amorphous InGaZnO4 (cooled at 3 K/ps), O atom (bonded to 2 In and 1 Ga at 1.84 to 2.18 Å), defect-free, quenched sample 7 by LAK on r²SCAN geometries (remark: such values missed their lab check; a learned potential made the glass) => quadrupole coupling C_Q of ¹⁷O 3.81 MHz
an adlayer of NH on Rh(211), 1.07 nm² cell by rev-vdW-DF2 => mean formation energy per adsorbate (0.9 per nm², against NH3(g) and H2(g)) -0.24 eV, mean formation energy per adsorbate (3.7 per nm², against NH3(g) and H2(g)) -0.18 eV, mean formation energy per adsorbate (5.6 per nm², against NH3(g) and H2(g)) -0.12 eV, mean formation energy per adsorbate (7.5 per nm², against NH3(g) and H2(g)) 0.04 eV, mean formation energy per adsorbate (9.4 per nm², against NH3(g) and H2(g)) 0.18 eV, mean formation energy per adsorbate (11.2 per nm², against NH3(g) and H2(g)) 0.32 eV
amorphous GaZnO_x (Ga/Zn = 2/1), O atom (neighbours Ga at 1.86 Å (which has 5 O), Ga at 1.90 Å (5 O), Zn at 2.00 Å (5 O)), sample 1, generated by quenching, no defect introduced by HSE06 ΔSCF on r²SCAN geometries (remark: not checked against measurements; a learned potential made the glass) => core-level O 1s binding-energy shift (relative to its element's mean in the defect-free film) -0.79 eV
gas-phase reaction La(iPr-fmd)3 + H2O → La(OH)(iPr-fmd)2 + HiPr-fmd, iPr-fmd: N,N'-diisopropylformamidinato by r²SCAN-D4//PBE0-D3(BJ) (remark: not checked against measurements) => reaction enthalpy at 298 K 22.5 kJ/mol
the gas-phase reaction H2O + cyclo[CH2SiH2CH2SiH2] → CH3SiH2CH2SiH2OH, second reactant: a molecular model of a carbosilane ring of two Si; surface modeled: a low-k organosilicate by transition-state theory with Eckart tunneling on CCSD(T)//ωB97X-D3(BJ) (remark: not checked against measurements) => log10 of the rate constant in cm³ molecule⁻¹ s⁻¹ (100 °C, high-pressure limit) -32.4, log10 of the rate constant in cm³ molecule⁻¹ s⁻¹ (200 °C, high-pressure limit) -28.3, log10 of the rate constant in cm³ molecule⁻¹ s⁻¹ (300 °C, high-pressure limit) -25.6, log10 of the rate constant in cm³ molecule⁻¹ s⁻¹ (400 °C, high-pressure limit) -23.7
bare RuAl(110), N atom (bonded to 2 C and Zr, and to Al of the surface) of intact adsorbed ZrCp(NMe2)3, coverage 1.00 per nm² by r²SCAN on r²SCAN+rVV10 geometries => Bader charge of N (ground state) -1.41 e, Bader charge of N (with the core hole, counting its charge) -1.28 e, adsorbate's gain of Bader electrons with the core hole (which overstates the charge transfer) 0.59
one Mg interstitial in porous carbon-doped oxide (SiCOH) with a methyl-to-Si ratio of 2/3, charge state 0, ground-state site in each structural model, averaged over models by PBEsol on r²SCAN geometries (remark: not checked against measurements; the glass is a bond-switching model) => solution energy (against bulk Mg) 1.09 eV, solution energy (against a free Mg atom) -0.62 eV
amorphous In2O3, O atom (bonded to 3 In at 2.08 to 2.38 Å), defect-free, quenched sample 4 by r2SCAN (remark: such values missed their lab check; a learned potential made the glass) => quadrupole coupling C_Q of ¹⁷O 3.95 MHz, field-gradient asymmetry η 0.58
amorphous-phase ZrF4, reaction Zr* + F* + CH4(g) → Zr(CH3)* + HF(g) at a top Zr atom (originally bonded to 6 F), surface unit cell of 1.39 nm² by HSE06-D3(BJ)//r²SCAN+rVV10 (remark: not checked against measurements; one site of one small amorphous model) => reaction energy of the ligand's uptake 2.30 eV
reaction Sc(acac)* + H* → Sc* + Hacac* on Al/Sc-terminated Al3Sc(111), Hacac: acetylacetone (enol), acac: acetylacetonate by rev-vdW-DF2 (remark: the saddle is only one stage's, and another may be higher; the barrier may be too low, as DFT didn't follow the whole path; DFT didn't follow the whole path) => Sc-O distance in the transition state (breaking bond) 4.00 Å, O-H distance in the transition state (forming bond) 1.00 Å, magnitude of the transition state's imaginary frequency (rigid slab) 46 cm-1, net Bader charge on the adsorbate in the transition state 0.31 e, zero-point correction to the forward barrier 0.08 eV
the reaction Rh(s) + Zn(C2H5)2(g) → RhZn(s) + 3/2 C(s) + 5/2 CH4(g) by RPBE//rev-vdW-DF2 (remark: this method missed its lab check, putting depositions too far uphill) => electronic reaction energy -2.58 eV, reaction free energy with each gas at 1 bar (200 °C) -3.32 eV, reaction free energy with each gas at 1 bar (300 °C) -3.46 eV, reaction free energy with each gas at 1 bar (400 °C) -3.59 eV
isolated Cu adatom on Ru(0001) whose top layer contains Sb at a fraction of 1/4 by transition-state theory on r²SCAN+rVV10 with PBEsol's prefactor (remark: not checked against measurements; the slab's magnetism may be an artefact; the added element's arrangement is assumed) => rate per path of hopping in the easiest direction (25 °C) 560 s⁻¹, rate per path of hopping in the easiest direction (100 °C) 49000 s⁻¹, rate per path of hopping in the easiest direction (250 °C) 7.9e+06 s⁻¹, rate per path of hopping in the easiest direction (400 °C) 1.3e+08 s⁻¹